Calculated properties

(101)-oriented alpha-cristobalite SiO₂ with 4.9 Q3 Si-OH surface sites per nm², band of the umbrella of CH3 bonded to C (mixed with the bend of CH bonded to two C and Ru; C-C stretch of CH bonded to two C and Ru; 2 modes per cell) at the reacting site before the step O-Ru(EtCp)* + N2H4 → O-Ru(NHNH2)* + EtCpH (earlier: Ru(EtCp)(dmpd) binds at O-H and loses dmpd as Hdmpd; dmpd = 2,4-dimethylpentadienyl), cell area 1.6 nm²; r²SCAN+rVV10 (remark: such values missed their lab check in r2SCAN+rVV10); min. harmonic freq. in the band 1385 cm^-1; harmonic frequency ω of the band's highest-frequency mode 1397 cm^-1